We ran PBE on Fe2CoCu (Pmmm, orthorhombic) and found that its lattice constant a is 2.567 Å, its lattice constant b is 3.567 Å, its lattice constant c is 5.106 Å, its density is 8.316 g/cm³, its mean distance to the nearest neighbour is 2.501 Å and its shortest distance between two atoms is 2.466 Å.

When BiSbSe2Br2 (P21/m) is calculated with PBE+D3(BJ), the lattice constant a is 8.217 Å, the lattice constant b is 4.052 Å and the lattice constant c is 10.36 Å.

We ran PBE on FeCo4 (I4/mmm, tetragonal) and found that its lattice constant a is 2.494 Å, its lattice constant c is 17.79 Å, its density is 8.752 g/cm³, its mean distance to the nearest neighbour is 2.463 Å and its shortest distance between two atoms is 2.455 Å.

We ran PBE on the Ga_Sn defect (site 1 of 2) in Ag2CuSn (Pmm2, orthorhombic) (12.5% Ga) and found that its lattice constant a is 4.677 Å, its lattice constant b is 6.010 Å, its lattice constant c is 5.028 Å, its mean distance from the doped site to its 12 nearest neighbours is 2.860 Å and its change in volume per atom is -1.375 %.